Crystal & Case & Functional & Remark & Ga 1s BE shift (initial state only) vs. mean Ga BE of the defect-free film [eV] & Ga 1s binding energy shift in the initial-state approximation, relative to the same atom without the defect [eV] \\
\hline
a-InGaZnO (In:Ga:Zn = 1:4:1) & Ga atom (bonded to 4 O; 2.67 Å from the defect) at interstitial H (charge +1; as a hydroxyl; nearest metals Zn at 2.5 Å, Ga at 2.5 Å, Ga at 2.6 Å, Zn at 2.6 Å and Ga at 2.7 Å) & DFT (r2SCAN) & not checked against measurements; a learned potential made the glass; without the cell's charged background, about 0.2 eV higher per unit of positive charge; with the core hole its sign may differ & -0.26 & 0.25 \\
amorphous ternary oxide containing gallium and zinc in a mole ratio of 2 to 1 & Ga atom (bonded to 5 O; 3.85 Å from the defect) at an O vacancy with one H 3.0 Å away (charge -1; as H on metal; the missing O was bonded to 2 Ga and 2 Zn; the metals nearest to the vacant site are Ga at 1.1 Å, Ga at 1.7 Å, Zn at 2.5 Å, Ga at 3.2 Å and Zn at 3.4 Å) & DFT (r2SCAN) & not checked against measurements; a learned potential made the glass; metals trap two of the electrons; includes a lasting rearrangement of the glass; without the cell's charged background, about 0.2 eV higher per unit of positive charge; with the core hole its sign may differ & -0.48 & -0.45 \\